Calculated properties

Calculations on an O atom (bonded to 2 In and 1 Zn; 3.71 Å from the defect) at an O vacancy holding one H (charge -1; as H on metal; the missing O was bonded to 2 In and 2 Zn; nearest metals In at 1.4 Å, In at 2.3 Å, Zn at 2.4 Å, Zn at 3.1 Å and Zn at 3.1 Å) in amorphous multicomponent oxide with In, Ga and Zn cations in a mole ratio of 2:1:3 with r²SCAN (remark: not checked against measurements; a learned potential made the glass; it may ionize in a larger cell; metals trap two of the electrons, and in HSE06 such forms are almost never as stable as charge +1; without the cell's charged background, about 0.2 eV higher per unit of positive charge; with the core hole its sign may differ) yield an O 1s binding energy shift in the initial-state approximation, relative to the O mean in the pristine film of -0.46 eV and an initial-state O 1s core-level shift (CLS) from the same atom's binding energy in the pristine structure of -0.18 eV.